Computed values

With r2SCAN+U, we obtain for Cr₃GaMn₂O₈ (space group R3̄m) a shortest Ga–O distance of 1.99 Å, a shortest Cr–O distance of 2.00 Å and a shortest Mn–O distance of 2.04 Å.
Calculations on Ru₂LaSb₂ (space group I4/mmm) with r²SCAN yield a real part of the relative permittivity at 633 nm of 4.5 and an imaginary relative permittivity (2nk) at 633 nm of 18.
Calculations on Hg₂LuGd (space group P4/mmm) with r²SCAN yield a Gd 5d PDOS per atom integrated over occupied states of 2.5, an EF-referenced center of mass of the occupied Gd 5d partial DOS of -1.77 eV, a Gd 4f PDOS per atom integrated over occupied states of 7.0, an EF-referenced center of mass of the occupied Gd 4f partial DOS of -5.75 eV, a Lu 5d PDOS per atom integrated over occupied states of 2.5 and an EF-referenced center of mass of the occupied Lu 5d partial DOS of -2.50 eV.
Calculations on MnK₂Cl₂F₂ (space group I4/mmm) with r2SCAN+U yield a bandgap pressure coefficient αP of 67.0 meV/GPa, a calculated derivative of the band gap with respect to ln V of -2.15 eV, a calculated logarithmic volume derivative of the minimum direct bandgap of -2.42 eV, a slope of ln(magnetic moment) vs. ln(volume) of 0.03 and a modulus of hydrostatic compression of 32.1 GPa.
Calculations on C₆H₆N₂S (space group P2₁/c) with r2SCAN+rVV10 yield a distance to the convex hull of 187 meV/atom, a cohesive energy Ec of 4.89 eV atom⁻¹ and a density of 1.49 g cm⁻³.
Calculations on Ba2MgZn3Sn4 (space group P-4m2) with r²SCAN yield an Im ε_inter at ħω = 0.5 eV of 27, an Im ε_inter at ħω = 0.75 eV of 16, an Im ε_inter at ħω = 1 eV of 11, an Im ε_inter at ħω = 1.25 eV of 12, an Im ε_inter at ħω = 1.5 eV of 16 and an Im ε_inter at ħω = 2 eV of 21.
With r²SCAN, we obtain for ZnRh₂Mg (space group P4/mmm) a ħω_p (intraband, unscreened) of 6.49 eV, a minimum unscreened ħω_p over polarizations of 6.28 eV, a first (lowest) plasmon energy of 16.34 eV, a plasmonic figure of merit −ε′/ε″ at 633 nm of 0.35, an opaque-surface solar absorptance α_sol of 33 % and a T_vis of a 10 nm film of 36 %.
Calculations on NbCoSrO₅ (space group C2/c) with r2SCAN+U yield an effective mass of holes at 3° to the bc-plane normal of 2.7 m_0, an effective hole mass parallel to b of 13 m_0 and a hole effective mass at 3° from the c axis of 14 m_0.
With r²SCAN, we obtain for Zn₃Au₂Ca (space group P6/mmm) a spectral width of the hyperbolic regime of 0.00 eV and an avg. Im ε_inter for λ from 800 to 2500 nm of 35.
Calculations on Ag₃Y₂Sr (space group P4/mmm) with r²SCAN yield a Sr 4d PDOS at EF (states/eV/Sr atom) of 0.75, an Y 4d PDOS at EF (states/eV/Y atom) of 1.06 and an Ag 4d PDOS at EF (states/eV/Ag atom) of 0.064.
Calculations on GaCoGe (space group P4/nmm) with r²SCAN yield a perceptual lightness L* of 71, an a* of 0.00, a b* of 0.00 and a CIELAB chroma of 1.
Calculations on HfNb2Pd5Pt4 (space group I4/mmm) with r²SCAN yield a Hf 5d PDOS at EF (states/eV/Hf atom) of 0.53, a Nb 4d PDOS at EF (states/eV/Nb atom) of 0.73, a Pd 4d PDOS at EF (states/eV/Pd atom) of 0.17 and a Pt 5d PDOS at EF (states/eV/Pt atom) of 0.23.
Calculations on C12H22Er2O23 (space group P1) with r2SCAN+rVV10 (remark: 4f levels left out) yield a bandgap pressure coefficient αP of -46.6 meV/GPa, a calculated derivative of the band gap with respect to ln V of 1.76 eV and a modulus of hydrostatic compression of 37.8 GPa.
With r²SCAN, we obtain for Cr₄GaMnS₈ (space group F4̄3m) an Im ε_inter at ħω = 0.5 eV of 1.8, an Im ε_inter at ħω = 0.75 eV of 3.5, an Im ε_inter at ħω = 1 eV of 3.1, an Im ε_inter at ħω = 1.25 eV of 0.50, an Im ε_inter at ħω = 1.5 eV of 0.58 and an Im ε_inter at ħω = 2 eV of 3.1.
With r²SCAN, we obtain for CoLaSi₃ (space group I4mm) an average QTAIM charge of La of 1.48 e, an average QTAIM charge of Co of -0.82 e and an average QTAIM charge of Si of -0.22 e.
With r2SCAN+rVV10, we obtain for BiCdSrBaAs (space group Cmc2₁) an electron effective mass for density of states calculations of 0.12 m_0, a conduction-band effective DOS at 300 K of 1e+18 per cm³, an E_CB2 − E_CB1 of 0.79 eV, a hole eff. mass of 0.36 m_0, a m*_DOS,h of 0.54 m_0 and a hole effective density of states (Nv) at 300 K of 9.9e+18 per cm³.